Calculated properties

a-SiO₂ surface with an areal OH density of 4.1 × 10¹⁴ cm⁻², reaction O-H* + O-BH2* → (O)2BH* + H2 (later ligand exchange; following O-H* + BH3 → O-BH2* + H2; the grafted B is bonded to one O and one OH of the surface), lateral cell size 1.45 nm²
functional: rev-vdW-DF2//r²SCAN+rVV10
remark: r2SCAN+rVV10 missed its lab check on barriers; one patch of a glass that a learned potential made
activation barrier: 0.97 eV
reverse barrier (from the adsorbed products): 1.98 eV